First-principles data

orthorhombic IrSi (space group Pnma), vacancies created by randomly removing Ir atoms, Ir-site fraction 24%, overall site fraction 12.0/100, no phonons, direction-averaged
functional: LDA + Kubo-Greenwood on PBEsol geometries
remark: not checked against measurements; the true value may be far higher, owing to localization; part may come from the host's own distortion; a cell changed shape, which a film might not allow
residual resistivity: 542 μΩ cm
residual resistivity per defect concentration: 45 μΩ cm per % of sites

tetragonal Ru2Al3 (space group I4/mmm), ruthenium atoms randomly occupying aluminum lattice sites, Al-site fraction 10%, overall site fraction 6.0/100, no phonons, direction-averaged
functional: r²SCAN + Kubo-Greenwood on PBEsol geometries
remark: not checked against measurements; run without spin, though such a defect may be magnetic
residual resistivity: 186 μΩ cm
residual resistivity per defect concentration: 31 μΩ cm per % of sites

a-Cu65O35, liquid-quenched, without atomic vibrations
functional: r²SCAN + Kubo-Greenwood on PBEsol geometries
remark: this method missed its lab check on glasses; the true value may be far higher, owing to localization; a learned potential made the glass
residual resistivity: 645 μΩ cm

hexagonal Ru (space group P63/mmc), phosphorus atoms randomly occupying ruthenium lattice sites, 3.1 defects per 100 lattice sites, static lattice, directionally averaged
functional: LDA + Kubo-Greenwood on PBEsol geometries
remark: not checked against measurements
residual resistivity: 25.3 μΩ cm
residual resistivity per defect concentration: 8.1 μΩ cm per % of sites